crystal, space group, system, method, result
Fe3Co2Al3, "R3m, rhombohedral", under an applied pressure of 12 GPa, DFT-PBEsol, magnetization M 0.40 μ_B/atom
TiCu2Al, Fm-3m, "+2.4% biaxial strain in the (111) plane, other dimensions held", DFT-PBEsol, electronic density of states near the Fermi level (within about 0.2 eV) 0.448 states/eV per atom; mean magnitude of the group velocity on the Fermi surface 4.761 10⁵ m/s; strain energy Es 15.40 meV per atom; mean biaxial stress (tension positive) 7.840 GPa
Ni4Au3, "I4/mmm, tetragonal", -, DFT-HSE06, magnetization M 0.41 μ_B/atom
Pd2Au2Al, "I4/mmm, tetragonal", -, DFT-HSE06, calculated band gap 0.00 eV